Computed values

* a single Cl adatom on monolayer h-BN: rev-vdW-DF2 (remark: the same calculation in r2SCAN+rVV10 missed its lab check on barriers) hopping diffusion barrier in the easiest direction 0.205 eV